First-principles data

[DFT-HSE06] rhombohedral GaB4P5 (R3m), neutral native gallium interstitial, supercell of 40 atoms (remark: doubtful: the average over energy may be far from the value at the Fermi level itself, and can even change the other way): density of states N(E) averaged over approximately EF ± 0.4 eV = 0.057 states/eV per atom
[DFT-PBEsol] LaNi2Al3 (P6/mmm): density of states N(E) averaged over approximately EF ± 0.4 eV = 0.642 states/eV per atom
[DFT (LDA)] tetragonal PdAu2In (P4/mmm), neutral indium vacancy, supercell of 32 atoms: density of states N(E) averaged over approximately EF ± 0.4 eV = 0.365 states/eV per atom
[DFT-PBEsol] Hf2Ta3Nb2C7 (I4mm), N substituting for C (site 6 of 7), 2.86% N: density of states N(E) averaged over approximately EF ± 0.4 eV = 0.303 states/eV per atom
[HSE12s] rhombohedral V2ZnN (R-3m), neutral nitrogen vacancy, supercell of 28 atoms: density of states N(E) averaged over approximately EF ± 0.4 eV = 0.409 states/eV per atom
[TM] rhombohedral CaRuPd2Ga4 (R-3m), hafnium-for-calcium substitution, site fraction 1/4: density of states N(E) averaged over approximately EF ± 0.4 eV = 0.401 states/eV per atom
[r²SCAN+D3(BJ)-ATM+SOC] orthorhombic Mo12Ir2PtAl (Pmm2), neutral iridium antisite on the molybdenum site (next to 4 Ir and 10 Mo), supercell of 32 atoms: density of states N(E) averaged over approximately EF ± 0.4 eV = 0.761 states/eV per atom
[DFT-HSE06] monoclinic TaRh (P2_1/m), tungsten-for-tantalum substitution, site fraction 1/16: density of states N(E) averaged over approximately EF ± 0.4 eV = 0.511 states/eV per atom
[DFT-HSE06] monoclinic Pt6Ni5Al (C2/m): density of states N(E) averaged over approximately EF ± 0.4 eV = 0.294 states/eV per atom, spin polarisation in the vicinity of the Fermi level = -28.58 %, maximum site-projected spin moment = 1.284 μ_B
[DFT-HSE06] Sc4Pt2AgCu (R-3m): density of states N(E) averaged over approximately EF ± 0.4 eV = 0.504 states/eV per atom
[DFT-r2SCAN] Ti2MnFe (Fm-3m), neutral Ti vacancy, 32-atom cell (remark: doubtful): density of states N(E) averaged over approximately EF ± 0.4 eV = 0.677 states/eV per atom, spin polarisation in the vicinity of the Fermi level = -14.29 %, net spin magnetization integrated over the cell = 16.53 μ_B, maximum site-projected spin moment = 3.209 μ_B
[r²SCAN+rVV10] hexagonal Y4ZnN3 (P6_3/mmc), neutral hydrogen in an interstitial position, supercell of 48 atoms: density of states N(E) averaged over approximately EF ± 0.4 eV = 0.375 states/eV per atom